DFT (PBEsol) run on Na2Hf2O5 [C2/m], +1.5% uniaxial strain along [100], other dimensions held finished: low-frequency dielectric constant = 9